Calculated properties

CrSbBr6 [C2] by r2SCAN+U+rVV10 → me* along b 5.8 mₑ, electron effective mass at 9° from the normal to the ab plane 6.0 mₑ, electron effective mass in a direction tilted 9 degrees from the a axis 22 mₑ
RbHgNpTe3 [Cmcm] by r2SCAN+rVV10 → a-axis electron effective mass 0.20 mₑ, c-axis electron effective mass 0.36 mₑ, me* along b 0.57 mₑ
RbAsIF3 [P-1] by r2SCAN meta-GGA → electron effective mass at 15° from [11−1] 1.1 mₑ, electron effective mass at 20° from [1−10] 2.6 mₑ, electron effective mass at 19° from [101] 2.7 mₑ
Ac2H2TeSe [P-3m1] by r2SCAN meta-GGA → ab-plane effective electron mass 0.30 mₑ, c-axis electron effective mass 0.48 mₑ
H-LaBO3 by r2SCAN meta-GGA → me* along b 1.9 mₑ, electron effective mass at 3° from the normal to the ab plane 2.8 mₑ, electron effective mass in a direction tilted 3 degrees from the a axis 9.1 mₑ
Y3AgO6 [P-1] by r2SCAN meta-GGA → conduction-band effective mass at 11° to the b direction 1.0 mₑ, electron effective mass at 6° from [10−1] 2.3 mₑ, effective mass of conduction electrons along a direction inclined 24° to the reciprocal lattice vector a* 5.9 mₑ
Al2CuAgTe4 [I-4] by r2SCAN+rVV10 → ab-plane effective electron mass 0.16 mₑ, c-axis electron effective mass 0.16 mₑ
ZnY2Te4 [Pnma] by r2SCAN+rVV10 → a-axis electron effective mass 0.28 mₑ, me* along b 0.46 mₑ, c-axis electron effective mass 1.8 mₑ